Computed values

We ran HSE06-D3(BJ)//r²SCAN+rVV10 on the reaction [C4H9S]* + ZrCp(NMe2)3 → NMe2* + [C4H9S]Zr(C5H5)(NMe2)2 (ZrCp(NMe2)3 = (cyclopentadienyl)tris(dimethylamido)zirconium) at a full inhibitor layer of butanethiol (bound by BuSH + OH* → C4H9S* + H2O; 3.3 per nm²), less one molecule per cell, on amorphous HfO2 with 6.7 OH/nm² (1.19 nm² supercell) (remark: not checked against measurements; one patch of a glass that a learned potential made) and found that its ΔE, separated reactants → separated products is 1.39 eV. When the reaction Hf(NMe2)4 → C8H23HfN4* + H* (by C-H scission; Hf(NMe2)4 = tetrakis(dimethylamido)hafnium) at a full inhibitor layer of butanoic acid (bound by nPrCOOH → C4H7O2* + ½ H2; 6.1 per nm²), less one molecule per cell, on Cu (111), bare (A = 1.48 nm², P = 10 Pa) is calculated with transition-state theory on r²SCAN+rVV10 (remark: not checked against measurements; a product has no bond to the surface, and might desorb; an unconfirmed saddle; the inhibitors move aside, over an unknown barrier; with estimated vibrations), the log10(k_−1/s⁻¹) for the reverse step at 250 °C is 2.7. We ran transition-state theory on r²SCAN+rVV10 on the reaction [C8H17O3P]H* + MoCl5 → [C8H17O3P]MoCl4* + HCl at a full inhibitor layer of octylphosphonic acid (bound by OctPO3H2 + OH* → PC8H18O3* + H2O; 4.1 per nm²) on amorphous SiO2 with 4.1 OH/nm² (A = 1.45 nm², P = 10 Pa) (remark: not checked against measurements; a higher saddle may lie on the way; no saddle was found; one patch of a glass that a learned potential made; the products lie above the transition state; the slab has a lower form; with estimated vibrations) and found that its log10 of the reaction probability at 400 °C is -11.3. When tricarbonyl(trimethylenemethane)ruthenium adsorbed on a full inhibitor layer of benzenethiol (bound by PhSH → C6H5S* + ½ H2; 1.9 per nm²), less one molecule per cell, on bare Ru(0001) (1.57 nm² cell) is calculated with transition-state theory on r²SCAN+rVV10 (remark: not checked against measurements; with estimated vibrations), the E_a(molecular desorption, 250 °C) in the Arrhenius rate law is 3.73 eV, the log10 of the frequency factor for molecular desorption in s⁻¹ at 250 °C is 18.2, the log10 of the rate coefficient for molecular desorption in s⁻¹ at 150 °C is -26.3, the log10 of the rate coefficient for molecular desorption in s⁻¹ at 250 °C is -17.8 and the log10 of the rate coefficient for molecular desorption in s⁻¹ at 350 °C is -12.0. We ran r²SCAN+rVV10 on MoOF4 adsorbed on pristine cubic TaN(100), distorted (1.54 nm² supercell) (remark: not checked against measurements; a structure isn't fully relaxed; the ideal slab's distortion is peculiar to this cell) and found that its molecular E_ads, negative for exothermic adsorption is -6.56 eV. We ran r²SCAN+rVV10 on the reaction [C8H17S]* + MoO2Cl2 → Cl* + [C8H17S]MoO2Cl at a full inhibitor layer of 1-octanethiol (bound by OctSH → C8H17S* + ½ H2; 5.6 per nm²) on clean (100) surface of TiN (1.78 nm² supercell) (remark: not checked against measurements) and found that its ΔE, separated reactants → separated products is 1.78 eV. We ran optB88-vdW//r²SCAN+rVV10 on the reaction HfCp(OMe)3 → C8H13HfO3* + H* (by C-H scission; HfCp(OMe)3 = (cyclopentadienyl)trimethoxohafnium) at a full inhibitor layer of butanethiol (bound by BuSH → C4H9S* + ½ H2; 6.1 per nm²), less one molecule per cell, on bare W(110) (1.48 nm² cell) (remark: not checked against measurements; the inhibitors move aside, over an unknown barrier; the reference layer relaxed to a lower form) and found that its ΔE_rxn (separated reactants → adsorbed products) is 0.54 eV. When the reaction [C6H5O]* + HfCl4 → Cl* + [C6H5O]HfCl3 at a full inhibitor layer of phenol (bound by phenol → C6H5O* + H*; 1.7 per nm²), less one molecule per cell, on amorphous Si3N4 with 4.3 NH2 and 4.3 NH per nm² (1.16 nm² cell) is calculated with r²SCAN+rVV10 (remark: not checked against measurements; its edge-sharing tetrahedra may be unusually reactive; one patch of a glass that a learned potential made; the slab has a lower form), the ΔE_rxn (separated reactants → adsorbed products) is -0.93 eV and the ΔE, separated reactants → separated products is 0.32 eV. When the reaction O-H* + Mo(MeCp)(CO)2(NO) → O-Mo(CO)2(NO)* + MeCpH (Mo(MeCp)(CO)2(NO) = dicarbonyl(methylcyclopentadienyl)(nitrosyl)molybdenum) on amorphous Ta2O5 with 4.7 OH per nm² (1.27 nm² cell) is calculated with optB88-vdW//r²SCAN+rVV10 (remark: not checked against measurements; one patch of a glass that a learned potential made; the slab has a lower form), the ΔE, separated reactants → separated products is -0.48 eV and the energy of the separated products relative to the separated reactants, with surface annealing is -0.75 eV. We ran rev-vdW-DF2//r²SCAN+rVV10 on the reaction SiMe2(NMe2)2 → SiMe2(NMe2)* + NMe2* (SiMe2(NMe2)2 = bis(dimethylamino)dimethylsilane) on wurtzite-structure (B4) CoO(0001) with 5.7 bridging OH per nm², standing in for the native oxide of cobalt (1.40 nm² supercell) (remark: not checked against measurements; this method nearly closes the oxide's gap) and found that its ΔE_rxn (separated reactants → adsorbed products) is -1.21 eV. When the reaction [C8H18O3P]* + Mo(CO)6 → [C8H18O3P]Mo(CO)5* + CO at a full inhibitor layer of octylphosphonic acid (bound by OctPO3H2 → PC8H18O3* + ½ H2; 5.9 per nm²), less one molecule per cell, on Mo (110), bare (A = 1.54 nm², P = 10 Pa) is calculated with transition-state theory on rev-vdW-DF2//r²SCAN+rVV10 (remark: not checked against measurements; from a constrained structure, not a true saddle; the reference layer relaxed to a lower form; with estimated vibrations), the log k (base 10, k in s⁻¹) for the surface reaction from the adsorbed state at 250 °C is -49.2. When the reaction O-H* + SiCl4 → O-SiCl3* + HCl on amorphous Al2O3 with 7.2 OH/nm² (1.11 nm² supercell) is calculated with ωB97M-V//r²SCAN+rVV10 (remark: r2SCAN+rVV10 missed its lab check on barriers; a lower path may exist; an adduct forms first, over the path's highest saddle; one patch of a glass that a learned potential made; the slab has a lower form), the transition-state energy of an earlier step on adsorption (relative to the separated reactants) is -0.54 eV. When H2 adsorbed on amorphous MoO3 with 4.1 OH per nm² (a model of molybdenum's native oxide), carrying the product of O-H* + Ru(dmpd)2 → O-Ru(dmpd)* + Hdmpd (1.46 nm² supercell) is calculated with r²SCAN+rVV10 (remark: not checked against measurements; one patch of a glass that a learned potential made; the precursor's own reaction is doubtful), the molecular E_ads, negative for exothermic adsorption is -0.14 eV. We ran HSE06-D3(BJ)//r²SCAN+rVV10 on the reaction O-H* + HfCp(NMe2)3 → O-Hf(NMe2)3* + CpH (HfCp(NMe2)3 = (cyclopentadienyl)tris(dimethylamido)hafnium) on Si(100)-(2×1), with one OH and one H on each dimer, and every OH on the same side of the row (1.18 nm² cell) (remark: r2SCAN+rVV10 missed its lab check on barriers; a higher saddle may lie on the way; a lower path may exist) and found that its energy barrier with respect to the adsorbed state is 1.11 eV and its apparent barrier (transition state vs. separated reactants) is 0.06 eV. When the reaction Mo(CO)6 → Mo(CO)5* + CO on hydroxylated rutile SnO2(110) carrying 4.7 terminal OH per nm² and 4.7 bridging OH per nm² (A = 1.29 nm², P = 10 Pa) is calculated with transition-state theory on rev-vdW-DF2//r²SCAN+rVV10 (remark: this method missed its lab check on sticking probabilities; sensitive to the slab's thickness), the log10 of net reaction events per site per second at 150 °C, disregarding competing reactions is -11.3, the log10 of net reaction events per site per second at 250 °C, disregarding competing reactions is -9.1, the log10 of net reaction events per site per second at 350 °C, disregarding competing reactions is -7.6 and the log10 of net reaction events per site per second at 450 °C, disregarding competing reactions is -6.4. When the reaction Ru(tmm)(CO)3 → RuC7H6O3* (in which the surface's O-H bond parts; Ru(tmm)(CO)3 = tricarbonyl(trimethylenemethane)ruthenium) on hydroxylated hexagonal La2O3(0001) (10.0 OH/nm²) (A = 1.20 nm², P = 10 Pa) is calculated with transition-state theory on ωB97M-V//r²SCAN+rVV10 (remark: r2SCAN+rVV10 missed its lab check on sticking probabilities; the slab has a lower form; the surface has many forms, and lower ones may exist), the log10(k_−1/s⁻¹) for the reverse step at 250 °C is 4.2. We ran rev-vdW-DF2//r²SCAN+rVV10 on the reaction Ge-H* + Si2H6 → Ge-SiH2(SiH3)* + H2 on H-passivated Ge(100)-2×1 with each dimer atom bonded to one H (1.28 nm² supercell) (remark: r2SCAN+rVV10 missed its lab check on barriers; other bonds change too) and found that its energy barrier with respect to the adsorbed state is 1.51 eV and its apparent barrier (transition state vs. separated reactants) is 1.17 eV.